Simulation summary

| Formula | System | Functional | Remark | Result |
|---|---|---|---|---|
| the reaction Mo(CH3)Cp2Cl* + H* → MoCp2Cl* + CH4* on Mo(110) | - | rev-vdW-DF2 | the barrier may be far too high, as the path may not begin at the reactant's lowest pose | Mo-C distance in the transition state (breaking bond) 2.30 Å; C-H distance in the transition state (forming bond) 1.49 Å; magnitude of the transition state's imaginary frequency (rigid slab) 1111 cm-1; net Bader charge on the adsorbate in the transition state -2.40 e; zero-point correction to the forward barrier 0.01 eV |
| inward diffusion of H at the Pt(111) surface | the most weakly bound atom of an adsorbed layer of 14.8 H atoms/nm² (7 per cell), with the others left on the surface, from its most stable site on the surface to that up to 2.15 Å deep, no tunneling | RPBE + harmonic transition-state theory on rescaled rev-vdW-DF2 geometries and vibrations | not checked against measurements | log10 of the rate constant in s⁻¹ (200 °C) 3.8; log10 of the rate constant in s⁻¹ (300 °C) 5.4; log10 of the rate constant in s⁻¹ (400 °C) 6.5 |
| Ge–Si bond oxidation in Ge(SiH3)2F-SiH3 (SiGe cluster model) by aqueous H2O2 | 3 extra explicit H2O, [etchant] = 1 M, multistep oxidation pathway | PBE0-D3(BJ)/SMD//B3LYP-D4 | this method missed its lab check | Gibbs energy of the reactant complex relative to the separated reactants (25 °C) 27.2 kJ/mol; Gibbs energy of the first transition state relative to the separated reactants (Si-O forms and 2 H transfers, 25 °C) 80.8 kJ/mol; Gibbs energy of the intermediate relative to the separated reactants (with the bond whole, 25 °C) 78.6 kJ/mol; Gibbs energy of the second transition state relative to the separated reactants (Ge-O forms, Ge-Si breaks, O-O breaks and 2 H transfers, 25 °C) 96.0 kJ/mol; Gibbs energy of the product complex relative to the separated reactants (25 °C) -396.9 kJ/mol |
| low-density a-InGaZnO4 model with ρ = 5.53 g·cm⁻³ | O atom (bonded to 1 In, 1 Ga and 1 Zn at 1.82 to 2.12 Å), non-defective cell, melt-quench realization 1 | LAK on r2SCAN geometries | such values missed their lab check; a learned potential made the glass | quadrupole coupling C_Q of ¹⁷O 4.58 MHz |